According to binary-encounter-Bethe (BEB) theory on G0W0 levels//ωB97X-D3(BJ), gaseous CH2Br2 (name: dibromomethane) (remark: not checked against measurements) has an electron energy at the peak of the ionization cross section of 64 eV. According to binary-encounter-Bethe (BEB) theory on G0W0 levels//ωB97X-D3(BJ), gaseous InCl2(OEt) (name: dichloro(ethoxo)indium) (remark: not checked against measurements) has an electron energy at the peak of the ionization cross section of 76 eV. At the binary-encounter-Bethe (BEB) theory on G0W0 levels//ωB97X-D3(BJ) level, gaseous OCH2CF3 (name: 2,2,2-trifluoroethoxyl radical) (remark: not checked against measurements) shows an electron energy at the peak of the ionization cross section of 108 eV. At the binary-encounter-Bethe (BEB) theory on G0W0 levels//ωB97X-D3(BJ) level, gaseous AlH2Cl (name: chlorodihydridoaluminium) (remark: not checked against measurements) shows an electron energy at the peak of the ionization cross section of 62 eV. At the binary-encounter-Bethe (BEB) theory on G0W0 levels//ωB97X-D3(BJ) level, gaseous BH2(NH2) (name: aminoborane) (remark: not checked against measurements) shows an electron energy at the peak of the ionization cross section of 74 eV. According to binary-encounter-Bethe (BEB) theory on G0W0 levels//ωB97X-D3(BJ), gaseous SnH2(NMe2) (name: (dimethylamido)dihydridotin) (remark: not checked against measurements) has an electron energy at the peak of the ionization cross section of 65 eV. According to binary-encounter-Bethe (BEB) theory on G0W0 levels//ωB97X-D3(BJ), gaseous AlF(OH) (name: fluoro(hydroxo)aluminium) (remark: not checked against measurements) has an electron energy at the peak of the ionization cross section of 85 eV. At the binary-encounter-Bethe (BEB) theory on G0W0 levels//ωB97X-D3(BJ) level, gaseous Htriaz (name: 1,3-diisopropyltriazene) (remark: not checked against measurements) shows an electron energy at the peak of the ionization cross section of 76 eV.